{"compound": "bare Mo(110)", "system": "reaction C5H14NSi* + H2O → SiMe3(NMe2) + OH* at a full inhibitor layer of (dimethylamino)trimethylsilane (bound by SiMe3(NMe2) → SiC5H14N* + ½ H2; 2.0 per nm²), 1.54 nm² cell", "method": "RPBE//r2SCAN+rVV10", "remark": "r2SCAN+rVV10 missed its lab check on layers' densities and losses; includes a rearrangement of the surface", "activation barrier (from the adsorbed state) [eV]": 0.41}
{"compound": "an O vacancy near the interface of amorphous Al2O3 on amorphous InGa3Zn2O8", "system": "2.6 Å into the amorphous InGa3Zn2O8 from interface 1, at a site bonded to 1 Ga + 2 Zn", "method": "HSE06", "remark": "one site in one model; one charge is only metastable; the glass itself may hold the carrier; includes a wider rearrangement of the stack; not converged with the cell's size; a lower structure may be missing; this method missed its lab check; includes rebonding", "vertical level above valence band of amorphous InGa3Zn2O8 (charge +1 to +2) [eV]": 1.00, "relaxation energy after the vertical transition (charge +1 to +2) [eV]": 2.22, "mass-weighted displacement ΔQ between the charge states (+2/+1) [amu^½ Å]": 18.3}